First-principles data

Q: What does PET-MAD-S 1.6 (machine-learned potential) give for substitutional B on the C site (next to 4 Si) in SnSi5C6 (space group C222) (substitution level 1/12)?
A: The substitutional energy is 1.93 eV.